gaseous TiI3, name: titanium triiodide by binary-encounter-Bethe (BEB) theory on Hartree-Fock orbitals with an ωB97M-V threshold (remark: not checked against measurements; its ionization threshold is unsure) → total electron-impact ionization cross section at 10 eV 0.0507 Å²
gaseous InMe2(OtBu), name: (tert-butoxo)dimethylindium by binary-encounter-Bethe (BEB) theory on Hartree-Fock orbitals with an ωB97M-V threshold (remark: not checked against measurements) → total electron-impact ionization cross section at 10 eV 0.139 Å²
gaseous TiPh(OMe)3, name: trimethoxo(phenyl)titanium by binary-encounter-Bethe (BEB) theory on G0W0 levels//ωB97X-D3(BJ) (remark: not checked against measurements) → total electron-impact ionization cross section at 10 eV 0.576 Å², total electron-impact ionization cross section at 12 eV 2.13 Å², total electron-impact ionization cross section at 15 eV 5.55 Å², total electron-impact ionization cross section at 20 eV 12.6 Å², total electron-impact ionization cross section at 30 eV 22.8 Å², total electron-impact ionization cross section at 50 eV 31.3 Å²
gaseous WHF, name: fluorohydridotungsten by binary-encounter-Bethe (BEB) theory on G0W0 levels//ωB97X-D3(BJ) (remark: not checked against measurements) → total electron-impact ionization cross section at 10 eV 0.341 Å², total electron-impact ionization cross section at 12 eV 0.983 Å², total electron-impact ionization cross section at 15 eV 2.10 Å², total electron-impact ionization cross section at 20 eV 3.88 Å², total electron-impact ionization cross section at 30 eV 5.98 Å², total electron-impact ionization cross section at 50 eV 7.44 Å²
gaseous GaCl(NMe2), name: chloro(dimethylamido)gallium by binary-encounter-Bethe (BEB) theory on Hartree-Fock orbitals with an ωB97M-V threshold (remark: not checked against measurements) → total electron-impact ionization cross section at 10 eV 0.339 Å², total electron-impact ionization cross section at 12 eV 0.859 Å², total electron-impact ionization cross section at 15 eV 2.26 Å²
gaseous MnH2, name: manganese dihydride by binary-encounter-Bethe (BEB) theory on Hartree-Fock orbitals with an ωB97M-V threshold (remark: not checked against measurements) → total electron-impact ionization cross section at 10 eV 0.0339 Å², total electron-impact ionization cross section at 12 eV 0.491 Å²
gaseous BMe2(CH2Ph), name: (benzyl)dimethylborane by binary-encounter-Bethe (BEB) theory on Hartree-Fock orbitals with an ωB97M-V threshold (remark: not checked against measurements) → total electron-impact ionization cross section at 10 eV 0.482 Å², total electron-impact ionization cross section at 12 eV 1.26 Å², total electron-impact ionization cross section at 15 eV 3.19 Å², total electron-impact ionization cross section at 20 eV 8.05 Å², total electron-impact ionization cross section at 30 eV 15.3 Å², total electron-impact ionization cross section at 50 eV 21.5 Å²
gaseous SiMe3(StBu), name: (tert-butanethiolato)trimethylsilane by binary-encounter-Bethe (BEB) theory on G0W0 levels//ωB97X-D3(BJ) (remark: not checked against measurements) → total electron-impact ionization cross section at 10 eV 0.311 Å², total electron-impact ionization cross section at 12 eV 1.37 Å², total electron-impact ionization cross section at 15 eV 4.45 Å², total electron-impact ionization cross section at 20 eV 11.4 Å², total electron-impact ionization cross section at 30 eV 21.1 Å², total electron-impact ionization cross section at 50 eV 28.2 Å²
gaseous Ta(SH)5, name: pentakis(sulfanyl)tantalum by binary-encounter-Bethe (BEB) theory on G0W0 levels//ωB97X-D3(BJ) (remark: not checked against measurements) → total electron-impact ionization cross section at 10 eV 0.118 Å², total electron-impact ionization cross section at 12 eV 2.03 Å², total electron-impact ionization cross section at 15 eV 6.30 Å², total electron-impact ionization cross section at 20 eV 13.0 Å², total electron-impact ionization cross section at 30 eV 21.2 Å², total electron-impact ionization cross section at 50 eV 26.2 Å²
gaseous Zr(NMe2)(OH)3, name: (dimethylamido)trihydroxozirconium by binary-encounter-Bethe (BEB) theory on G0W0 levels//ωB97X-D3(BJ) (remark: not checked against measurements) → total electron-impact ionization cross section at 10 eV 0.304 Å², total electron-impact ionization cross section at 12 eV 0.894 Å², total electron-impact ionization cross section at 15 eV 2.99 Å², total electron-impact ionization cross section at 20 eV 7.20 Å², total electron-impact ionization cross section at 30 eV 13.1 Å², total electron-impact ionization cross section at 50 eV 18.4 Å²
gaseous GeCl2(SMe2), name: dichloro(dimethyl sulfide)germanium by binary-encounter-Bethe (BEB) theory on G0W0 levels//ωB97X-D3(BJ) (remark: not checked against measurements) → total electron-impact ionization cross section at 10 eV 0.206 Å², total electron-impact ionization cross section at 12 eV 1.25 Å², total electron-impact ionization cross section at 15 eV 4.14 Å², total electron-impact ionization cross section at 20 eV 9.20 Å², total electron-impact ionization cross section at 30 eV 15.9 Å², total electron-impact ionization cross section at 50 eV 20.7 Å²
gaseous MgCp(SiH3), name: (cyclopentadienyl)(silyl)magnesium by binary-encounter-Bethe (BEB) theory on G0W0 levels//ωB97X-D3(BJ) (remark: not checked against measurements) → total electron-impact ionization cross section at 10 eV 0.592 Å², total electron-impact ionization cross section at 12 eV 1.93 Å², total electron-impact ionization cross section at 15 eV 4.72 Å², total electron-impact ionization cross section at 20 eV 9.35 Å², total electron-impact ionization cross section at 30 eV 15.4 Å², total electron-impact ionization cross section at 50 eV 19.4 Å²
gaseous CuI, name: copper monoiodide by binary-encounter-Bethe (BEB) theory on G0W0 levels//ωB97X-D3(BJ) (remark: not checked against measurements) → total electron-impact ionization cross section at 10 eV 0.338 Å², total electron-impact ionization cross section at 12 eV 1.19 Å², total electron-impact ionization cross section at 15 eV 2.57 Å², total electron-impact ionization cross section at 20 eV 4.31 Å², total electron-impact ionization cross section at 30 eV 6.63 Å², total electron-impact ionization cross section at 50 eV 8.40 Å²
gaseous Ir(OAc), name: (acetato)iridium by binary-encounter-Bethe (BEB) theory on Hartree-Fock orbitals with an ωB97M-V threshold (remark: not checked against measurements; its ionization threshold is unsure; a ground state's spin is unsure) → total electron-impact ionization cross section at 10 eV 0.366 Å², total electron-impact ionization cross section at 12 eV 1.03 Å², total electron-impact ionization cross section at 15 eV 2.43 Å²
gaseous IrOBr2, name: dibromooxoiridium by binary-encounter-Bethe (BEB) theory on G0W0 levels//ωB97X-D3(BJ) (remark: not checked against measurements) → total electron-impact ionization cross section at 10 eV 0.0691 Å², total electron-impact ionization cross section at 12 eV 0.719 Å², total electron-impact ionization cross section at 15 eV 2.89 Å², total electron-impact ionization cross section at 20 eV 6.58 Å², total electron-impact ionization cross section at 30 eV 11.2 Å², total electron-impact ionization cross section at 50 eV 14.8 Å²
gaseous SnCl(NH2)3, name: triamidochlorotin by binary-encounter-Bethe (BEB) theory on Hartree-Fock orbitals with an ωB97M-V threshold (remark: not checked against measurements) → total electron-impact ionization cross section at 10 eV 0.00446 Å², total electron-impact ionization cross section at 12 eV 0.726 Å², total electron-impact ionization cross section at 15 eV 2.30 Å²
gaseous BCl2(NEt2), name: dichloro(diethylamino)borane by binary-encounter-Bethe (BEB) theory on G0W0 levels//ωB97X-D3(BJ) (remark: not checked against measurements) → total electron-impact ionization cross section at 10 eV 0.0399 Å², total electron-impact ionization cross section at 12 eV 0.416 Å², total electron-impact ionization cross section at 15 eV 2.54 Å², total electron-impact ionization cross section at 20 eV 7.64 Å², total electron-impact ionization cross section at 30 eV 15.0 Å², total electron-impact ionization cross section at 50 eV 21.0 Å²
gaseous [CuCl]2, name: copper monochloride dimer by binary-encounter-Bethe (BEB) theory on G0W0 levels//ωB97X-D3(BJ) (remark: not checked against measurements) → total electron-impact ionization cross section at 10 eV 0.0696 Å², total electron-impact ionization cross section at 12 eV 0.600 Å², total electron-impact ionization cross section at 15 eV 2.14 Å², total electron-impact ionization cross section at 20 eV 4.62 Å², total electron-impact ionization cross section at 30 eV 8.12 Å², total electron-impact ionization cross section at 50 eV 11.6 Å²
gaseous PhCF3, name: trifluoromethylbenzene by binary-encounter-Bethe (BEB) theory on G0W0 levels//ωB97X-D3(BJ) (remark: not checked against measurements) → total electron-impact ionization cross section at 10 eV 0.0398 Å², total electron-impact ionization cross section at 12 eV 0.603 Å², total electron-impact ionization cross section at 15 eV 1.78 Å², total electron-impact ionization cross section at 20 eV 4.88 Å², total electron-impact ionization cross section at 30 eV 10.4 Å², total electron-impact ionization cross section at 50 eV 15.7 Å²
gaseous MoMeCl4, name: tetrachloro(methyl)molybdenum by binary-encounter-Bethe (BEB) theory on G0W0 levels//ωB97X-D3(BJ) (remark: not checked against measurements) → total electron-impact ionization cross section at 10 eV 0.0541 Å², total electron-impact ionization cross section at 12 eV 0.529 Å², total electron-impact ionization cross section at 15 eV 3.29 Å², total electron-impact ionization cross section at 20 eV 8.80 Å², total electron-impact ionization cross section at 30 eV 15.9 Å², total electron-impact ionization cross section at 50 eV 21.2 Å²
gaseous AsMe2(OtBu), name: (tert-butoxy)dimethylarsine by binary-encounter-Bethe (BEB) theory on Hartree-Fock orbitals with an ωB97M-V threshold (remark: not checked against measurements) → total electron-impact ionization cross section at 10 eV 0.340 Å², total electron-impact ionization cross section at 12 eV 0.868 Å², total electron-impact ionization cross section at 15 eV 2.43 Å², total electron-impact ionization cross section at 20 eV 7.07 Å², total electron-impact ionization cross section at 30 eV 14.1 Å², total electron-impact ionization cross section at 50 eV 20.0 Å²
gaseous V(SH)4, name: tetrakis(sulfanyl)vanadium by binary-encounter-Bethe (BEB) theory on G0W0 levels//ωB97X-D3(BJ) (remark: not checked against measurements) → total electron-impact ionization cross section at 10 eV 0.133 Å², total electron-impact ionization cross section at 12 eV 1.53 Å², total electron-impact ionization cross section at 15 eV 4.73 Å², total electron-impact ionization cross section at 20 eV 9.79 Å², total electron-impact ionization cross section at 30 eV 16.1 Å², total electron-impact ionization cross section at 50 eV 20.4 Å²
gaseous SiPhF3, name: trifluoro(phenyl)silane by binary-encounter-Bethe (BEB) theory on G0W0 levels//ωB97X-D3(BJ) (remark: not checked against measurements) → total electron-impact ionization cross section at 10 eV 0.0366 Å², total electron-impact ionization cross section at 12 eV 0.611 Å², total electron-impact ionization cross section at 15 eV 1.91 Å², total electron-impact ionization cross section at 20 eV 5.21 Å², total electron-impact ionization cross section at 30 eV 11.1 Å², total electron-impact ionization cross section at 50 eV 16.6 Å²
gaseous Al(acac)3, name: tris(acetylacetonato)aluminium by binary-encounter-Bethe (BEB) theory on G0W0 levels//ωB97X-D3(BJ) (remark: not checked against measurements) → total electron-impact ionization cross section at 10 eV 0.888 Å², total electron-impact ionization cross section at 12 eV 2.64 Å², total electron-impact ionization cross section at 15 eV 7.04 Å², total electron-impact ionization cross section at 20 eV 17.9 Å², total electron-impact ionization cross section at 30 eV 34.0 Å², total electron-impact ionization cross section at 50 eV 47.9 Å²
gaseous VH4, name: vanadium tetrahydride by binary-encounter-Bethe (BEB) theory on Hartree-Fock orbitals with an ωB97M-V threshold (remark: not checked against measurements) → total electron-impact ionization cross section at 10 eV 0.0135 Å², total electron-impact ionization cross section at 12 eV 0.0902 Å²
gaseous FeS2, name: iron disulfide by binary-encounter-Bethe (BEB) theory on G0W0 levels//ωB97X-D3(BJ) (remark: not checked against measurements; a ground state's spin is unsure; spin-contaminated) → total electron-impact ionization cross section at 10 eV 0.0490 Å², total electron-impact ionization cross section at 12 eV 0.931 Å², total electron-impact ionization cross section at 15 eV 2.89 Å², total electron-impact ionization cross section at 20 eV 5.53 Å², total electron-impact ionization cross section at 30 eV 8.85 Å², total electron-impact ionization cross section at 50 eV 11.1 Å²
gaseous dmp, name: 3-dimethylaminopropyl radical by binary-encounter-Bethe (BEB) theory on G0W0 levels//ωB97X-D3(BJ) (remark: not checked against measurements) → total electron-impact ionization cross section at 10 eV 0.388 Å², total electron-impact ionization cross section at 12 eV 0.895 Å², total electron-impact ionization cross section at 15 eV 2.41 Å², total electron-impact ionization cross section at 20 eV 6.15 Å², total electron-impact ionization cross section at 30 eV 11.8 Å², total electron-impact ionization cross section at 50 eV 16.4 Å²
gaseous AgMe, name: methylsilver by binary-encounter-Bethe (BEB) theory on G0W0 levels//ωB97X-D3(BJ) (remark: not checked against measurements) → total electron-impact ionization cross section at 10 eV 0.352 Å², total electron-impact ionization cross section at 12 eV 0.782 Å², total electron-impact ionization cross section at 15 eV 2.11 Å², total electron-impact ionization cross section at 20 eV 4.26 Å², total electron-impact ionization cross section at 30 eV 7.05 Å², total electron-impact ionization cross section at 50 eV 9.21 Å²
gaseous TaCl4(acac), name: (acetylacetonato)tetrachlorotantalum by binary-encounter-Bethe (BEB) theory on G0W0 levels//ωB97X-D3(BJ) (remark: not checked against measurements) → total electron-impact ionization cross section at 10 eV 0.0181 Å², total electron-impact ionization cross section at 12 eV 0.918 Å², total electron-impact ionization cross section at 15 eV 4.71 Å², total electron-impact ionization cross section at 20 eV 12.3 Å², total electron-impact ionization cross section at 30 eV 22.9 Å², total electron-impact ionization cross section at 50 eV 31.6 Å²
gaseous AgO, name: silver monoxide by binary-encounter-Bethe (BEB) theory on Hartree-Fock orbitals with an ωB97M-V threshold (remark: not checked against measurements) → total electron-impact ionization cross section at 10 eV 0.0921 Å², total electron-impact ionization cross section at 12 eV 0.367 Å²
gaseous NiF(dmap), name: (1-dimethylamino-2-propoxo)fluoronickel by binary-encounter-Bethe (BEB) theory on Hartree-Fock orbitals with an ωB97M-V threshold (remark: not checked against measurements; its ionization threshold is unsure) → total electron-impact ionization cross section at 10 eV 0.0526 Å², total electron-impact ionization cross section at 12 eV 0.274 Å², total electron-impact ionization cross section at 15 eV 1.18 Å²
gaseous Mo(NtBu)F, name: (tert-butylimido)fluoromolybdenum by binary-encounter-Bethe (BEB) theory on G0W0 levels//ωB97X-D3(BJ) (remark: not checked against measurements) → total electron-impact ionization cross section at 10 eV 0.341 Å², total electron-impact ionization cross section at 12 eV 1.16 Å², total electron-impact ionization cross section at 15 eV 3.16 Å², total electron-impact ionization cross section at 20 eV 7.58 Å², total electron-impact ionization cross section at 30 eV 13.8 Å², total electron-impact ionization cross section at 50 eV 18.9 Å²